Formula & System & Method & Remark & Result \\
\hline
Σ57 (445)[1-10] symmetric tilt grain boundary in CsCl-type RuAl & - & r²SCAN + Landauer transport & this method missed its lab check on pure metals' clean boundaries & area-specific resistance 1.39 fΩ m²; mean reflection coefficient for electrons 65.9 %; Landauer G/A 0.4730 ×10¹⁵ S/m² \\
asymmetric 54.0° grain boundary (-2 -11 8)/(-4 -1 2) (Σ63) in fluorite CoSi2 & - & LAK + Landauer transport & the same calculation in r2SCAN missed its lab check on pure metals' clean boundaries; may depend on the cell's size & area-specific resistance 2.35 fΩ m²; mean reflection coefficient for electrons arriving from the (-2 -11 8) grain 65.2 %; mean reflection coefficient for electrons arriving from the (-4 -1 2) grain 65.3 %; Landauer G/A 0.2774 ×10¹⁵ S/m² \\
the (501)[010] symmetric tilt grain boundary in θ-CuAl2 & - & r²SCAN + Landauer transport & this method missed its lab check on pure metals' clean boundaries; may include another fault beside the boundary & area-specific resistance 1.05 fΩ m²; mean reflection coefficient for electrons 49.6 %; Landauer G/A 0.4707 ×10¹⁵ S/m² \\
fcc-Rh(111)/O/fcc-Rh(111) with an interfacial O areal density of 3.6 nm⁻² & aligned leads with parallel close-packed rows, layers given bottom to top & r²SCAN + Landauer transport & this method missed its lab check on sharp joins of pure metals; an idealized interface; it has moments that may be an artifact & area-specific resistance 0.183 fΩ m²; mean reflection coefficient for electrons 28.4 %; Landauer G/A 1.555 ×10¹⁵ S/m² \\
Σ59 (7-13)[11-2] symmetric tilt grain boundary in rock-salt TiN & - & PBEsol + Landauer transport & the same calculation in r2SCAN missed its lab check on pure metals' clean boundaries & area-specific resistance 1.34 fΩ m²; mean reflection coefficient for electrons 62.0 %; Landauer G/A 0.4630 ×10¹⁵ S/m² \\
B1-TaN(111)/fcc-Rh(111) interface with Ta-terminated TaN & listed bottom to top, common cell with 3:4 surface unit cells, peak strain 0.1%, successive crystals' close-packed directions rotated 30° & r²SCAN + Landauer transport & this method missed its lab check on sharp joins of pure metals; an idealized interface; it has moments that may be an artifact & area-specific resistance 1.00 fΩ m²; average reflection probability for electrons incident from the lower TaN 61.2 %; average reflection probability R for electrons incident from the upper Rh side 70.3 %; Landauer G/A 0.6540 ×10¹⁵ S/m² \\
25° asymmetric boundary in hcp ruthenium where an (-2 2 0 5) plane meets an (-1 1 0 1) plane & - & LAK + Landauer transport & the same calculation in r2SCAN missed its lab check & area-specific resistance 0.639 fΩ m²; mean reflection coefficient for electrons arriving from the (-2 2 0 5) grain 53.6 %; mean reflection coefficient for electrons arriving from the (-1 1 0 1) grain 50.3 %; Landauer G/A 0.8126 ×10¹⁵ S/m² \\
asymmetric 48.9° grain boundary (1 -4 0)/(-10 -2 7) (Σ51) in L12 Al3Sc & - & PBEsol + Landauer transport & the same calculation in r2SCAN missed its lab check on pure metals' clean boundaries & area-specific resistance 1.99 fΩ m²; mean reflection coefficient for electrons arriving from the (1 -4 0) grain 53.9 %; mean reflection coefficient for electrons arriving from the (-10 -2 7) grain 52.9 %; Landauer G/A 0.2685 ×10¹⁵ S/m² \\
junction with 2 atomic layers of bcc Ta(110) sandwiched between two bcc W(110) electrodes & layers bottom-up, max. strain 2.7%, close-packed directions parallel & PBEsol + Landauer transport & the same calculation in r2SCAN missed its lab check on sharp joins of pure metals; an idealized interface & area-specific resistance 1.05 fΩ m²; mean reflection coefficient for electrons 47.8 %; Landauer G/A 0.4573 ×10¹⁵ S/m² \\
NiAl(110)/TaN(111)/NiAl(110) sandwich with CsCl-type NiAl and 15 atomic planes of Ta-terminated rock-salt TaN & bottom-up layer order, 8:11:8 surface meshes in the common cell, largest strain 2.4%, in-plane misorientation of close-packed rows 8° between layers 1 and 2 and 8° between layers 2 and 3 & PBEsol + Landauer transport & the same calculation in r2SCAN missed its lab check on sharp joins of pure metals; an idealized interface; a layer is distorted or partly rebuilt; a lower structure may exist & area-specific resistance 3.25 fΩ m²; mean reflection coefficient for electrons 77.0 %; Landauer G/A 0.2372 ×10¹⁵ S/m² \\
MnP-type NiSi(010)/15.8 O atoms per nm²/MnP-type NiSi(010) junction & bottom-to-top order, close-packed directions parallel & PBEsol + Landauer transport & the same calculation in r2SCAN missed its lab check on sharp joins of pure metals; an idealized interface; a lower structure may exist & area-specific resistance 37.4 fΩ m²; mean reflection coefficient for electrons 95.5 %; Landauer G/A 0.02556 ×10¹⁵ S/m² \\
Σ41 (338)[1-10] symmetric tilt grain boundary in bcc Mo & - & PBEsol + Landauer transport & the same calculation in r2SCAN missed its lab check & area-specific resistance 0.745 fΩ m²; mean reflection coefficient for electrons 48.3 %; Landauer G/A 0.6487 ×10¹⁵ S/m² \\
Σ33 (441)[1-10] symmetric tilt grain boundary in bcc W & - & PBEsol + Landauer transport & the same calculation in r2SCAN missed its lab check & area-specific resistance 1.37 fΩ m²; mean reflection coefficient for electrons 55.2 %; Landauer G/A 0.4022 ×10¹⁵ S/m² \\
interface between hcp Ti(0001) and hcp Ru(0001) & minimum-energy structure of 3 small models, bottom layer first, surface-cell ratio 13:16, strain ≤ 1.1%, close-packed rows misoriented by 14°, random exchange of about 25 at.% between the two interface planes & PBEsol + Landauer transport & the same calculation in r2SCAN missed its lab check on sharp joins of pure metals; the mixing is imposed, and needn't be stable; may not be converged & area-specific resistance 1.79 fΩ m²; mean electron reflection probability for incidence from the lower Ti 47.8 %; average reflection probability R for electrons incident from the upper Ru side 79.1 %; Landauer G/A 0.3541 ×10¹⁵ S/m² \\
the fcc Cu(111) / Si-terminated fluorite CoSi2(111) junction & listed from the bottom up, matched at 7:3 surface cells, strained by up to 1.4%, each crystal's close-packed rows turned from the last one's by 11° & LAK + Landauer transport & the same calculation in r2SCAN missed its lab check on sharp joins of pure metals; an idealized interface & area-specific resistance 1.85 fΩ m²; mean electron reflection probability for incidence from the lower Cu 69.4 %; mean R for electrons entering the interface from the upper CoSi2 57.3 %; Landauer G/A 0.3427 ×10¹⁵ S/m² \\
the (21-33) twin boundary in WC-type WC & - & r²SCAN + Landauer transport & this method missed its lab check on pure metals' clean boundaries & area-specific resistance 5.84 fΩ m²; mean reflection coefficient for electrons 61.2 %; Landauer G/A 0.1048 ×10¹⁵ S/m² \\
bcc Mo(110) / 6 atomic planes of Ta-terminated anti-CdI2-type Ta2N(0001) / bcc Mo(110) junction & bottom-up, matched 9:8:9 in-plane cells, ≤ 2.5% lattice strain, aligned close-packed directions & r²SCAN + Landauer transport & this method missed its lab check on sharp joins of pure metals; an idealized interface & area-specific resistance 2.11 fΩ m²; mean reflection coefficient for electrons 70.7 %; Landauer G/A 0.3359 ×10¹⁵ S/m² \\
Σ29 (423)[11-2] symmetric tilt grain boundary in CsCl-type RhAl & - & PBEsol + Landauer transport & the same calculation in r2SCAN missed its lab check on pure metals' clean boundaries & area-specific resistance 2.93 fΩ m²; mean reflection coefficient for electrons 55.9 %; Landauer G/A 0.1907 ×10¹⁵ S/m² \\
the N-terminated rock-salt TiN(111) / fcc Al(111) junction & listed from the bottom up, strained by up to 3%, close-packed rows parallel & LAK + Landauer transport & the same calculation in r2SCAN missed its lab check on sharp joins of pure metals; an idealized interface & area-specific resistance 1.99 fΩ m²; average reflection probability for electrons incident from the lower TiN 72.3 %; average reflection probability R for electrons incident from the upper Al side 71.7 %; Landauer G/A 0.3619 ×10¹⁵ S/m² \\
L12 Al3Sc(111) / 4 atomic planes of bcc Ta(110) / L12 Al3Sc(111) junction & lowest layer named first, shared in-plane supercell holding 4:15:4 surface cells, peak strain 4%, angle between close-packed rows across the lower interface 22°, across the upper 22°, metal on both sides oriented alike & r²SCAN + Landauer transport & this method missed its lab check on sharp joins of pure metals; an idealized interface & area-specific resistance 2.48 fΩ m²; mean reflection coefficient for electrons 57.6 %; Landauer G/A 0.2325 ×10¹⁵ S/m² \\
L12 Al3Sc(111) / about 10 Å of melt-quenched TaN / L12 Al3Sc(111) junction & mean of 3 small samples, listed from the bottom up, close-packed rows parallel, the two leads twinned & r²SCAN + Landauer transport & this method missed its lab check on sharp joins of pure metals; a learned potential made the glass; the film has reacted with the leads & area-specific resistance 6.22 fΩ m² \\
the asymmetric 45.0° tilt grain boundary about [110], (-2 2 7)/(-5 5 3) in fcc Cu & - & PBEsol + Landauer transport & the same calculation in r2SCAN missed its lab check; a lower structure may exist; may depend on the cell's size; may not be converged & area-specific resistance 0.171 fΩ m²; mean reflection coefficient for electrons arriving from the (-2 2 7) grain 16.4 %; mean reflection coefficient for electrons arriving from the (-5 5 3) grain 15.9 %; Landauer G/A 0.9478 ×10¹⁵ S/m² \\
the C49 ZrSi2(001) / 7.3 F atoms per nm² / C49 ZrSi2(001) junction & listed from the bottom up, close-packed rows parallel & r²SCAN + Landauer transport & this method missed its lab check on sharp joins of pure metals; an idealized interface; may not be converged; a lower structure may exist & area-specific resistance 9.99 fΩ m²; mean reflection coefficient for electrons 78.8 %; Landauer G/A 0.07882 ×10¹⁵ S/m² \\
(20-23) symmetric tilt grain boundary about the [1-210] axis in hcp Ti & - & r²SCAN + Landauer transport & this method missed its lab check & area-specific resistance 1.84 fΩ m²; mean reflection coefficient for electrons 53.9 %; Landauer G/A 0.2931 ×10¹⁵ S/m² \\
substitutional Al on Ni sites at the Σ27 (1 -4 1)/(-11 -4 5) asymmetric grain boundary (35.4°) of CsCl-type NiAl & antisites at 7.66 at./nm² in the lowest-energy distribution found & r²SCAN + Landauer transport & this method missed its lab check on pure metals' clean boundaries; may depend on the cell's size & area-specific resistance 1.24 fΩ m²; mean reflection coefficient for electrons arriving from the (1 -4 1) grain 55.2 %; mean reflection coefficient for electrons arriving from the (-11 -4 5) grain 56.3 %; Landauer G/A 0.4501 ×10¹⁵ S/m² \\
symmetric Σ13(431) grain boundary in FCC Au with tilt axis [-111] & - & PBEsol with spin–orbit coupling + Landauer transport & the same calculation in r2SCAN missed its lab check & area-specific resistance 0.199 fΩ m²; mean reflection coefficient for electrons 14.9 %; Landauer G/A 0.7527 ×10¹⁵ S/m² \\
fcc Rh(111) / Si-terminated fluorite NiSi2(111) junction & listed bottom to top, common cell with 13:7 surface unit cells, peak strain 2%, successive crystals' close-packed directions rotated 5° & PBEsol + Landauer transport & the same calculation in r2SCAN missed its lab check on sharp joins of pure metals; an idealized interface & area-specific resistance 2.22 fΩ m²; mean electron reflection probability for incidence from the lower Rh 85.4 %; mean R for electrons entering the interface from the upper NiSi2 53.9 %; Landauer G/A 0.3139 ×10¹⁵ S/m² \\
the Σ3 (552)/(112)[1-10] asymmetric tilt grain boundary in bcc Ta & - & PBEsol + Landauer transport & the same calculation in r2SCAN missed its lab check; may depend on the cell's size & area-specific resistance 1.08 fΩ m²; mean reflection coefficient for electrons arriving from the (552) grain 65.5 %; mean reflection coefficient for electrons arriving from the (112) grain 65.8 %; Landauer G/A 0.6069 ×10¹⁵ S/m² \\
the Σ39 (752)[-111] symmetric tilt grain boundary in CsCl-type IrAl & - & r²SCAN + Landauer transport & this method missed its lab check on pure metals' clean boundaries; may not be converged & area-specific resistance 9.54 fΩ m²; mean reflection coefficient for electrons 74.8 %; Landauer G/A 0.07839 ×10¹⁵ S/m² \\
(305) symmetric tilt boundary with tilt axis [010] in C11b MoSi2 & - & PBEsol + Landauer transport & the same calculation in r2SCAN missed its lab check on pure metals' clean boundaries; a lower structure may exist; sensitive to the cell, as the crystal has few channels & area-specific resistance 11.3 fΩ m²; mean reflection coefficient for electrons 62.7 %; Landauer G/A 0.05571 ×10¹⁵ S/m² \\
asymmetric 61.9° grain boundary (1 -5 5)/(-7 -1 1) (Σ17) in L12 Zr3Al & - & r²SCAN + Landauer transport & this method missed its lab check on pure metals' clean boundaries; may depend on the cell's size; a form of nearly equal energy has another resistance; may not be converged & area-specific resistance 3.14 fΩ m²; mean reflection coefficient for electrons arriving from the (1 -5 5) grain 61.7 %; mean reflection coefficient for electrons arriving from the (-7 -1 1) grain 61.9 %; Landauer G/A 0.1969 ×10¹⁵ S/m² \\
CsCl-type NiAl(110) / one sheet of 2H-MoS2 / CsCl-type NiAl(110) junction & layers listed bottom up, coincidence at 9:12:9 surface cells, strain ≤ 1.7%, successive twists 14° then 14° between close-packed directions, zigzag direction for the 2D sheet & r²SCAN + Landauer transport & this method missed its lab check on sharp joins of pure metals; an idealized interface & area-specific resistance 2.75 fΩ m²; mean reflection coefficient for electrons 73.9 %; Landauer G/A 0.2686 ×10¹⁵ S/m² \\